Simulation summary

Within r²SCAN, iron substituting for silicon (Fe$_{\mathrm{Si}}$) in cubic Mo$_3$Si (space group #223) is found to have a Bader charge of Fe of -0.10 e, a magnetic moment of Fe of 2.79 μB, a relaxation volume of 1.2 Å³ and a shortest Fe-Mo distance of 2.73 Å.
Within r²SCAN, Fe on B's site in TaB2 (space group P6/mmm) is found to have a Bader charge of Fe of -0.78 e, a magnetic moment of Fe of 0 μB, a relaxation volume of 7.4 Å³ and a shortest Fe-B distance of 1.88 Å.
Iron diffusing interstitially in cubic Ta (space group #229) was studied in r²SCAN, where its Bader charge of Fe (at the transition state) equals -1.18 e, its magnetic moment of Fe (at the transition state) equals 0 μB, its relaxation volume (at the transition state) equals 16.2 Å³ and its shortest Fe-Ta distance (at the transition state) equals 2.19 Å.